First-principles data

Q: What does DFT-LDA give for tetragonal carbon dioxide [P42/mnm] (at 0.5 GPa)?
A: The mean electron effective mass is 0.93 electron masses.